Calculated properties

crystal, space group, functional, average Nb-site bond length (6 nearest neighbors) [angstrom]
NbSb4, C2/c, GGA-PBEsol, 2.768
NbSe8Sn3, P2/m, r2SCAN+D3(BJ), 2.616
Ca2NbO3, C2/m, GGA-PBEsol, 2.271
NbSe2Te2Zr, P2/m, rVV10, 2.794
NbSnPt2Se8, P2/m, r2SCAN+rVV10, 2.618
NbPt2S6, C2/m, r2SCAN+rVV10, 2.485